Computed values

## bare (111) slab of bixbyite-phase In$_2$O$_3$, surface In atom (bonded to 5 O, and to F of the adsorbate; 0.8 Å below the adsorbate-free surface's top heavy atom; one of 2 alike) beside reacted HF (split into F (on In) and H (on O)), adsorbed at a surface density of 0.56 × 10¹⁴ per cm²
r2SCAN ΔSCF on r2SCAN+rVV10 geometries results
remark: its lab check passed, but had no case like this; other products may be lower
core-level In 3d5/2 binding-energy shift (relative to the substrate's own line): 0.21 eV
initial-state part of the In 3d5/2 shift (relative to the substrate's own line): -0.04 eV
final-state (screening) part of the In 3d5/2 shift (relative to the substrate's own line): 0.25 eV